{"compound": "Cu3Sn", "space_group": "I4/mmm", "method": "DFT (r2SCAN)", "v_F (rms) [10⁵ m/s]": 11.14, "a-axis plasma energy ħω_p [eV]": 7.70, "ħω_p,b [eV]": 7.70, "plasma frequency along the c axis [eV]": 7.46}
{"compound": "HfTa4Ru", "space_group": "P4mm", "method": "DFT (r2SCAN)", "v_F (rms) [10⁵ m/s]": 5.22, "a-axis plasma energy ħω_p [eV]": 6.64, "ħω_p,b [eV]": 6.64, "plasma frequency along the c axis [eV]": 3.38}
{"compound": "TiIn3", "space_group": "I4/mmm", "method": "DFT (r2SCAN)", "v_F (rms) [10⁵ m/s]": 5.34, "a-axis plasma energy ħω_p [eV]": 4.11, "ħω_p,b [eV]": 4.11, "plasma frequency along the c axis [eV]": 3.71}
{"compound": "In3S4", "space_group": "C2/m", "method": "DFT (r2SCAN)", "v_F (rms) [10⁵ m/s]": 7.76, "a-axis plasma energy ħω_p [eV]": 1.50, "ħω_p,b [eV]": 4.23, "plasma frequency along the c axis [eV]": 3.76}
{"compound": "BaScSb2", "space_group": "P21/c", "method": "DFT (r2SCAN)", "v_F (rms) [10⁵ m/s]": 5.02, "a-axis plasma energy ħω_p [eV]": 0.62, "ħω_p,b [eV]": 1.24, "plasma frequency along the c axis [eV]": 3.22, "Drude plasma frequency anisotropy ratio at the r2SCAN level (largest over second largest of the three axes)": 2.6}
{"compound": "4Hb-TaS2", "method": "DFT (r2SCAN)", "v_F (rms) [10⁵ m/s]": 4.24, "a-axis plasma energy ħω_p [eV]": 4.25, "ħω_p,b [eV]": 4.25, "plasma frequency along the c axis [eV]": 1.10, "in-plane ⟨ω_p⟩ (r2SCAN) [eV]": 4.25}
{"compound": "Bi3S4", "space_group": "R-3m", "method": "DFT (r2SCAN)", "v_F (rms) [10⁵ m/s]": 5.34, "a-axis plasma energy ħω_p [eV]": 3.47, "ħω_p,b [eV]": 3.47, "plasma frequency along the c axis [eV]": 0.69}
{"compound": "ZnAl5Si", "space_group": "R3m", "method": "DFT (r2SCAN)", "v_F (rms) [10⁵ m/s]": 12.47, "a-axis plasma energy ħω_p [eV]": 9.82, "ħω_p,b [eV]": 9.82, "plasma frequency along the c axis [eV]": 9.59}
{"compound": "Sc3SiN2", "space_group": "P6_3/mmc", "method": "DFT (r2SCAN)", "v_F (rms) [10⁵ m/s]": 6.12, "a-axis plasma energy ħω_p [eV]": 4.24, "ħω_p,b [eV]": 4.24, "plasma frequency along the c axis [eV]": 1.56}
{"compound": "Au5CdSi", "space_group": "P4/mmm", "method": "DFT (r2SCAN)", "v_F (rms) [10⁵ m/s]": 10.96, "a-axis plasma energy ħω_p [eV]": 7.18, "ħω_p,b [eV]": 7.18, "plasma frequency along the c axis [eV]": 7.31}
{"compound": "CuS2", "space_group": "P-42_1m", "method": "DFT (r2SCAN)", "v_F (rms) [10⁵ m/s]": 3.12, "a-axis plasma energy ħω_p [eV]": 3.01, "ħω_p,b [eV]": 3.01, "plasma frequency along the c axis [eV]": 2.95, "in-plane ⟨ω_p⟩ (r2SCAN) [eV]": 3.01}
{"compound": "Ag3Sn4", "space_group": "R-3m", "method": "DFT (r2SCAN)", "v_F (rms) [10⁵ m/s]": 10.74, "a-axis plasma energy ħω_p [eV]": 7.20, "ħω_p,b [eV]": 7.20, "plasma frequency along the c axis [eV]": 6.78}
{"compound": "Ta3Nb3O10F8", "space_group": "Cm", "method": "DFT (r2SCAN)", "v_F (rms) [10⁵ m/s]": 3.83, "a-axis plasma energy ħω_p [eV]": 2.43, "ħω_p,b [eV]": 3.04, "plasma frequency along the c axis [eV]": 2.36}
{"compound": "Sn3Se4", "space_group": "R-3m", "method": "DFT (r2SCAN)", "v_F (rms) [10⁵ m/s]": 5.22, "a-axis plasma energy ħω_p [eV]": 3.15, "ħω_p,b [eV]": 3.15, "plasma frequency along the c axis [eV]": 2.81}
{"compound": "Ir2Si", "space_group": "Fm-3m", "method": "DFT (r2SCAN)", "v_F (rms) [10⁵ m/s]": 7.74}
{"compound": "ScTe", "space_group": "P6_3/mmc", "method": "DFT (r2SCAN)", "v_F (rms) [10⁵ m/s]": 2.82, "a-axis plasma energy ħω_p [eV]": 2.49, "ħω_p,b [eV]": 2.49, "plasma frequency along the c axis [eV]": 1.73}